Calculated properties

With r²SCAN, we obtain for single-layer HfOBr2 with the NbOI2-type structure (relaxed from a polar start) (remark: the same calculation in r2SCAN+rVV10 missed its lab check; it has no polar well) a polar metal displacement dM along the metal–oxygen chain of 0.000 Å.
With TASK on r2SCAN geometries, we obtain for 4H-SiC:S (P63mc, [S] = 3.0×10²¹ cm⁻³, 6.25% of C sites) (periodic array of neutral dopants, site beside 4 Si (hexagonal), at the undoped r2SCAN lattice, site symmetry 3m, no spin-orbit coupling) (remark: not checked against measurements; the structure may be peculiar to so small a cell; another form is close in energy, and other methods may prefer it) a VBM shift upon doping, with host-core alignment of -0.104 eV, a valence-band-edge spectral weight after doping of 97 % and a percentage contribution of sulfur to the valence band maximum (VBM) of 12 %.
With r2SCAN+rVV10, we obtain for single Pd atom on suspended 1H-MoS2 monolayer with a nearest opposite-face pair of S vacancies at 4% biaxial tension (where it lands, in a periodic sheet of 79 atoms) an E_HOMO vs. vacuum level on the side with the atom of -5.72 eV and a lowest unoccupied level relative to vacuum on the atom side of -5.01 eV.
Calculations on an O atom (bonded to 2 In and 1 Zn; 3.38 Å from the defect) at an O vacancy holding one H (charge -1; as H on metal; the missing O was bonded to 1 In, 1 Ga and 1 Zn; nearest metals Zn at 1.7 Å, In at 1.9 Å, Ga at 2.3 Å, Ga at 2.6 Å and Ga at 3.1 Å) in amorphous InGaZnO4 (a-InGaZnO4) with r²SCAN (remark: not checked against measurements; a learned potential made the glass; it may ionize in a larger cell; metals trap two of the electrons, and in HSE06 such forms are almost never as stable as charge +1; without the cell's charged background, about 0.2 eV higher per unit of positive charge; with the core hole its sign may differ) yield an initial-state oxygen 1s core-electron binding energy minus its mean value in the film without defects of -0.41 eV and an O 1s binding energy shift without final-state effects, relative to the same atom in the absence of the defect of -0.13 eV.
Calculations on the reaction H2* → 2 H* on Ru(10-15) precovered with 1.8 chd per nm² (1.69 nm² cell, chd: 1,3-cyclohexadiene) with rev-vdW-DF2 (remark: this method missed its lab check on clean surfaces' barriers; the clean surface's cell may differ in width) yield a transition-state destabilisation relative to the clean surface, both energies referenced to the gas (positive = less stable) of -0.04 eV.
With r2SCAN-D4/SMD//B3LYP-D4, we obtain for the aqueous cleavage of the Si-O bond of Si(CH3)(OH)2-OSiH3 (a cluster model of a low-k organosilicate) by H3PO4 (6 further explicit waters, etchant at 1 mol/L, associative path) (remark: this method missed its lab check; a structure keeps a stray imaginary mode) a ΔG of the adduct intermediate with respect to the separate reactants at 25 °C of 66.9 kJ mol⁻¹.
With RPBE//r2SCAN+rVV10, we obtain for the reaction Cl(g) → Cl(surface) on initially unpassivated palladium (100) surface with chlorine adsorbed to an areal density of 13.2 atoms/nm² (1.21 nm² cell) (remark: r2SCAN+rVV10 missed its lab check; a rebuilt layer, which a real surface needn't reach; its electronic state is in doubt; r2SCAN+rVV10's magnetism here may be an artefact) an avg. reaction energy, zero to current coverage of -2.09 eV.
With HSE06+rVV10 on r2SCAN+rVV10 geometries, we obtain for one zirconium atom on free-standing monolayer 1H-MoSe2 with one molybdenum vacancy (remark: not checked against measurements; a trap on the path costs more to leave; leaving the opening costs more; this method shows no barrier at that structure) a ΔE‡ for passage through the sheet, relative to the landing site of -0.07 eV.
With r2SCAN on HSE06 geometries, we obtain for Zn on Ga's site next to Zr on Ga's site in beta-Ga2O3 [C2/m] (charge +1, spin 1/2, on the Ga site with 4 O at a mean 1.84 Å and the Ga site with 6 O at a mean 2.00 Å, about C1 symmetry, nucleus: O with 2 Ga at 1.90 to 2.02 Å and 1 Zn at 1.98 Å, with the most spin) (remark: in a test radical the isotropic part was over 25% off the all-electron value) a ¹⁷O isotropic hyperfine coupling constant of -98.0 MHz and an A_dip(¹⁷O) (A∥ = A_iso + 2A_dip) of -95.3 MHz.
Calculations on Li diffusion by exchange with a vacancy in TiSi [Pnma, No. 62] (on Si's site, paired with a vacancy of Si, axes b < c < a) with RPBE on r2SCAN geometries (remark: not checked against measurements; activation energies built on it missed their lab check) yield a migration energy along [010] of 2.33 eV, an upper limit of the migration energy within the (001) plane of 2.66 eV, an upper bound on the migration barrier for three-dimensional diffusion of 2.80 eV and a highest saddle-point energy for solute jumps, relative to the most stable solute–vacancy pair of 2.33 eV.
With rev-vdW-DF2//r2SCAN+rVV10, we obtain for the ligand transfer F* + Al(C2H5)3 → C2H5* + AlF(C2H5)2, which hands C2H5 to a top Al atom (originally bonded to 2 O and 2 F) on fluorinated alpha-Al2O3(0001), 10.2 F/nm² (1.37 nm² cell) (remark: r2SCAN+rVV10 missed its lab check on barriers; a higher saddle may lie on the way; the starting site has a lower form) an energy barrier from the adsorbed state of 0.04 eV, an ETS − E_separated reactants of -1.13 eV and a reverse activation energy from the adsorbed products of 0.33 eV.
With r²SCAN, we obtain for Mo-doped Σ5 (210)[001] symmetric tilt grain boundary in fcc Cu (substituting for Cu, 1.17 solute atoms per nm²) (remark: the functionals differ on the solute's moment) a local magnetic moment on the Mo solute of 1.36 μ_B.
With rev-vdW-DF2, we obtain for the reaction WO2Cl2(g) + 2 NH3(g) → W(s) + N2(g) + 2 HCl(g) + 2 H2O(g) (remark: this method missed its lab check, putting depositions too far uphill) a ZPE-uncorrected reaction energy (electronic energies only) of 2.47 eV, a reaction free energy ΔG(T = 200 °C, pi = 1 bar for each gas) of 0.99 eV, a reaction free energy ΔG(T = 300 °C, pi = 1 bar for each gas) of 0.73 eV and a reaction free energy ΔG(T = 400 °C, pi = 1 bar for each gas) of 0.47 eV.
Calculations on O-vacancy defect near the interface of an amorphous La2O3 film on amorphous SiO2 (0.3 Å into the amorphous SiO2 from interface 1) with r²SCAN (remark: one site in one model; the same calculation in HSE06 missed its lab check) yield a thermodynamic transition level ε(+2/0) relative to the valence band maximum of amorphous La2O3 of 1.79 eV.
With ωB97X-D3(BJ), we obtain for the gas-phase addition OsO4 + SiH2Cl2 → OsO3(SiH2ClO)Cl an entropy change of the reaction at 298 K and 1 bar of -148.8 J/(mol K) and a ZPE contribution to the enthalpy of reaction of 5.1 kJ mol⁻¹.
Calculations on a single Au adatom at an A step (with a square microfacet) of Os(0001) with transition-state theory on PBEsol with r2SCAN+rVV10's prefactor (remark: the same calculation in r2SCAN+rVV10 missed its lab check on barriers) yield an adatom jump rate per path on the terrace at 25 °C of 3.4e+09 s⁻¹, an adatom jump rate per path on the terrace at 100 °C of 1.1e+10 s⁻¹ and an adatom jump rate per path on the terrace at 250 °C of 3.9e+10 s⁻¹.
With r2SCAN+rVV10, we obtain for polar orthorhombic (Pca21) ZrO2 with Nd on 6.25% of the cation sites and compensating vacancies on 1.56% of the O sites ((111) film at -2% biaxial strain, one quasi-random Zr30Nd2O63 cell) (remark: not checked against measurements; functionals disagree widely) an average low-frequency dielectric constant at constant strain of 26.2, an out-of-plane static dielectric constant at fixed strain of 28.4, an εaa(0) at fixed strain, a being the long axis of 21.5, a static dielectric constant along b at fixed strain of 25.9 and a static relative permittivity εr along the polar c-axis at constant strain of 31.3.
Calculations on gaseous GaMe2(nBu) (name: butyldimethylgallium) with binary-encounter-Bethe (BEB) theory on G0W0 levels//ωB97X-D3(BJ) (remark: this method missed its lab check) yield a total electron ionization (EI) cross-section maximum of 21.9 Å².
With rev-vdW-DF2, we obtain for the reaction SiBrN(CH3)2* → N(CH3)2* + SiBr* on Si-terminated HfSi(210) (axes b < c < a) a N–Si distance in the transition state, breaking bond of 2.82 Å, a TS imaginary mode frequency with a frozen slab (absolute value) of 77 cm⁻¹, a net Bader charge on the adsorbate in the activated complex of -0.90 e and a ZPE correction to the forward barrier of -0.05 eV.
With harmonic transition-state theory on rev-vdW-DF2, we obtain for the bond-breaking step IrCl3* → IrCl2* + Cl* on zinc-precovered iridium (111), 15.5 Zn nm⁻² (1.03 nm² cell) (remark: this method missed its lab check on clean surfaces' barriers; may be too fast, as any rise to the separated fragments isn't counted) a log10 of the reactive sticking probability at 300 °C of 0.0.
With r²SCAN, we obtain for a Ga atom (bonded to 4 O; 3.53 Å from the defect) at interstitial H (charge +1; as a hydroxyl; nearest metals Ga at 2.3 Å, Zn at 2.4 Å, Ga at 2.5 Å, Ga at 2.5 Å and Zn at 2.6 Å) in non-crystalline Ga-Zn oxide of metal composition Ga:Zn = 2:1 (remark: not checked against measurements; a learned potential made the glass; without the cell's charged background, about 0.2 eV higher per unit of positive charge; with the core hole its sign may differ) an initial-state gallium 1s core-electron binding energy minus its mean value in the film without defects of 0.13 eV and a Ga 1s binding energy shift without final-state effects, relative to the same atom in the absence of the defect of 0.05 eV.
Calculations on an O atom (bonded to 2 Ga and 2 Zn; 2.65 Å from the defect) at interstitial H (charge +1; as a hydroxyl; nearest metals Ga at 2.4 Å, Zn at 2.6 Å, Zn at 2.6 Å, Ga at 2.6 Å and Zn at 2.7 Å) in non-crystalline Ga-Zn oxide of metal composition Ga:Zn = 1:1 with r²SCAN (remark: such values missed their lab check; a learned potential made the glass; the sign means little, as η is near 1) yield an oxygen-17 quadrupolar coupling C_Q of 3.19 MHz and an asymmetry parameter η of the electric field gradient tensor of 1.
Calculations on N on O's site near the interface of SiO2 on the polar faces of Al0.25Ga0.75N (2.1 Å into the amorphous SiO2 from interface 2, the N face, (000-1), of Al0.25Ga0.75N against SiO2, at a site bonded to 1 Ga + 1 Si) with r²SCAN (remark: one site in one model; the same calculation in HSE06 missed its lab check) yield a (+2/+1) charge transition level above the VBM of Al0.25Ga0.75N of 0.28 eV, a (+1/0) charge transition level above the VBM of Al0.25Ga0.75N of 0.86 eV and a (0/-1) charge transition level above the VBM of Al0.25Ga0.75N of 1.75 eV.
Calculations on the band of the symmetric N-H stretch of weakly hydrogen-bonded NH2 bonded to Hf and Si (one mode per cell) at the reacting site after the step N-H* + HfCl4 → N-HfCl3* + HCl on β-Si3N4(0001) functionalized with NH2 at 6.0/nm² and NH at 6.0/nm² (1.5 nm² cell) with r2SCAN+rVV10 (remark: such values missed their lab check in r2SCAN+rVV10; the product may have lower forms; rough for a hydrogen-bonded group) yield a Morse-corrected vibrational frequency of 3295 cm⁻¹.